DFT results

- dried non-crystalline SiO2 with strained, surface-exposed Si and free OH at an areal density of 1.4 nm⁻², C atom (bonded to 3 H and N; one of 6 alike) of intact adsorbed HfCp(NMe2)3, coverage 0.69 per nm²: r2SCAN ΔSCF on r2SCAN+rVV10 geometries (remark: not checked against measurements; one small patch, and a learned potential made the glass; the surface is metastable, as it has a lower form; partly dissociated, with a bond stretched by over 18%) C 1s core-level shift relative to C bonded to 3 H and one N in gas-phase CpHf(NMe2)3 0.84 eV, C 1s BE shift (initial-state only, vs. C bound to 3 H and N in CpHf(NMe2)3 gas) 1.47 eV, final-state (relaxation) contribution to the C 1s binding-energy shift vs C bound to 3 H and one N in gaseous CpHf(NMe2)3 -0.63 eV